1. Sc5Pt4Li (P4/mmm): MACE-MPA-0 (machine-learned potential) shear modulus (Hill average) 35.46 GPa, Young's modulus (Hill average) 93.55 GPa, elastic constant C11 128.7 GPa, elastic constant C12 85.43 GPa, elastic constant C13 62.86 GPa, elastic constant C33 106.9 GPa
2. monoclinic Fe3CoPd2 (C2/m, #12): EAM (force field) shear modulus (Hill average) 50.43 GPa, Young's modulus (Hill average) 137.3 GPa, Poisson's ratio (Hill average) 0.361, longitudinal speed of sound in a polycrystal 4.941 km/s, transverse speed of sound in a polycrystal 2.304 km/s, elastic Debye temperature 330.2 K
3. hexagonal GeSSe (P6_3mc, #186): r2SCAN+rVV10 shear modulus (Hill average) 24.96 GPa, Young's modulus (Hill average) 61.75 GPa, elastic constant C11 149.9 GPa, elastic constant C12 43.30 GPa, elastic constant C13 11.40 GPa, elastic constant C33 30.37 GPa
4. trigonal TiPtS2Se2 (P-3m1, #164), lattice parameters set to TiSnS2Se2 values: rev-vdW-DF2 shear modulus (Hill average) 14.28 GPa, Young's modulus (Hill average) 33.62 GPa, elastic constant C11 101.7 GPa, elastic constant C12 24.48 GPa, elastic constant C13 4.42 GPa, elastic constant C33 4.27 GPa
5. orthorhombic TaWCo3Ni3 (Amm2, #38): PET-OMat-S (machine-learned potential) shear modulus (Hill average) 111.1 GPa, Young's modulus (Hill average) 288.7 GPa, Poisson's ratio (Hill average) 0.299, longitudinal speed of sound in a polycrystal 5.564 km/s, transverse speed of sound in a polycrystal 2.977 km/s, elastic Debye temperature 433.8 K
6. hexagonal GdPdAl (P-62m, #189): MACE-MPA-0 (machine-learned potential) shear modulus (Hill average) 33.33 GPa, Young's modulus (Hill average) 87.82 GPa, elastic constant C11 114.0 GPa, elastic constant C12 47.60 GPa, elastic constant C13 73.04 GPa, elastic constant C33 112.4 GPa
7. tetragonal Au4Cu4Ge (I4/mmm, #139): MACE-MPA-0 (machine-learned potential) shear modulus (Hill average) 18.81 GPa, Young's modulus (Hill average) 53.58 GPa, elastic constant C11 140.8 GPa, elastic constant C12 100.8 GPa, elastic constant C13 111.5 GPa, elastic constant C33 131.2 GPa
8. trigonal LiTlTiF6 (P312, #149): SevenNet-0 (machine-learned potential) shear modulus (Hill average) 11.22 GPa, Young's modulus (Hill average) 29.23 GPa, elastic constant C11 42.92 GPa, elastic constant C12 18.54 GPa, elastic constant C13 16.34 GPa, elastic constant C33 35.89 GPa
9. hexagonal La3CuPbSe7 (P6_3, #173): PET-OMat-S (machine-learned potential) shear modulus (Hill average) 18.83 GPa, Young's modulus (Hill average) 49.22 GPa, elastic constant C11 76.92 GPa, elastic constant C12 29.09 GPa, elastic constant C13 34.65 GPa, elastic constant C33 44.65 GPa
10. tetragonal CaTa7O9 (P4/mmm, #123), lattice parameters set to BaTa7O9 values: MACE-MPA-0 (machine-learned potential) shear modulus (Hill average) 69.88 GPa, Young's modulus (Hill average) 185.9 GPa, elastic constant C11 335.0 GPa, elastic constant C12 132.3 GPa, elastic constant C13 129.7 GPa, elastic constant C33 222.4 GPa
11. tetragonal Fr2NaLiSe2 (P-4m2, #115): PET-MAD-S 1.6 (machine-learned potential) shear modulus (Hill average) 7.63 GPa, Young's modulus (Hill average) 20.17 GPa, elastic constant C11 32.77 GPa, elastic constant C12 12.22 GPa, elastic constant C13 16.02 GPa, elastic constant C33 19.45 GPa
12. orthorhombic V2CoGa (Ama2, #40): MACE-MPA-0 (machine-learned potential) shear modulus (Hill average) 58.22 GPa, Young's modulus (Hill average) 155.5 GPa, Poisson's ratio (Hill average) 0.336, longitudinal speed of sound in a polycrystal 5.571 km/s, transverse speed of sound in a polycrystal 2.771 km/s, elastic Debye temperature 397.6 K